Calculated properties

a substitutional nitrogen impurity (N_O) in an amorphous oxide of In and Ga in the atomic ratio 1:1 (for EF at the conduction band minimum and ½N2 and ½O2 reservoirs, at the oxygen site formerly bound to gallium at 1.85, 1.88 and 2.04 Å) was studied in HSE06 (remark: a learned potential made the glass; not checked against measurements, and a related check on crystals missed; a single hole may be bound too weakly; one site in one model), where its energy of formation for charge state 0 equals 4.59 eV.

Within RPBE at r²SCAN's lattice, interstitial H next to interstitial H in wurtzite ZnO [P63mc] (charge 0, C3v symmetry) is found to have a bond length r(H–H) in the defect center of 0.746 Å.

Within harmonic transition-state theory on optB88-vdW//rev-vdW-DF2, SiCl2I2(ads) → SiClI2(ads) + Cl(ads) on Si-terminated tetragonal MoSi2(112) (remark: the same calculation in rev-vdW-DF2 missed its lab check on barriers; the path may rise further; the barrier may be far too high, as the path may not begin at the reactant's lowest pose; only an estimate, as no saddle converged) is found to have a 300 °C reverse rate constant per site at unit coverages, log10(k/s⁻¹) of 0.0 and a base-10 logarithm of the reactive sticking coefficient at 300 °C of 0.0.

the gas-phase reaction e + Ta(NH2) → NH2⁺ + Ta + 2e was studied in PBE0-D3(BJ)//ωB97X-D3(BJ) (remark: not checked against measurements; an atom's spin-orbit lowering may be too small), where its thermochemical onset at 0 K equals 15.08 eV.

Within LAK + Boltzmann transport with a constant relaxation time, Mo1 Pt1 [Pmma] (r2SCAN cell and atomic positions, with c > a > b) (remark: the same calculation in r2SCAN missed its lab check on Hall coefficients for a constant mean free path; so anisotropic that a polycrystal's value can lie far from the mean) is found to have a low-field Hall coefficient R0 for H ∥ a at T = 295 K of 3.02 ×10⁻¹⁰ m³/C, an ordinary low-field Hall coefficient RH for B ∥ b at 295 K (negative for electrons) of 5.53 ×10⁻¹⁰ m³/C, an ordinary Hall resistivity per unit field ρH/B at 295 K for weak B along c (negative for electron-like conduction) of 1.30 ×10⁻¹⁰ m³/C and an orientationally averaged weak-field ordinary Hall coefficient at 295 K of 3.28 ×10⁻¹⁰ m³/C.

Within r2SCAN, an O atom (bonded to 2 In and 2 Zn; 3.84 Å from the defect) at interstitial H (charge -1; as H on metal; nearest metals Zn at 1.7 Å, Zn at 1.8 Å, In at 2.1 Å, In at 3.1 Å and In at 3.3 Å) in a-InGaZnO (In:Ga:Zn = 2:1:1) (remark: such values missed their lab check; a learned potential made the glass; usually not the lowest form at this charge) is found to have a NQCC C_Q for ¹⁷O of 1.63 MHz and a ηQ of 0.47.

A magnesium divacancy (V_Mg–V_Mg) in Mg1 O1 [Fm-3m] (energetically preferred configuration in each charge state) was studied in r2SCAN (remark: the supercell may bias an open shell's anisotropy; not checked against measurements), where its lowest diagonal component of the elastic dipole tensor in its principal axes, for charge state -2 and a Fermi level at the valence band edge (positive if it swells the crystal) equals 2.1 eV, its P2 (principal elastic dipole components ordered P1 ≤ P2 ≤ P3, positive = expansive), q = -2, EF = E_VBM equals 5.8 eV and its P1 in the -2 charge state for EF = Ev (elastic dipole principal values ordered P1 ≥ P2 ≥ P3, positive for dilatation of the crystal) equals 10.5 eV.

Cl segregant at the Ti-terminated Ir(111)/TiN(111) coincidence interface (preferred site, area per solute 1.02 nm², surface cell ratio 16:13, relative rotation 13.9°, residual TiN strain 0.8% / 0.8%) was studied in r2SCAN (remark: an idealized interface, with no sites tried inside the TiN), where its nearest Ti neighbour distance from the Cl solute equals 2.26 Å, its nearest Ir neighbour distance from the Cl solute equals 2.27 Å, its nearest N neighbour distance from the Cl solute equals 2.94 Å, its Q_Bader(Cl solute) equals -0.62 e, its Hirshfeld spin moment of the Cl solute equals 0.00 μ_B and its Cl solute Voronoi volume equals 15.1 Å^3.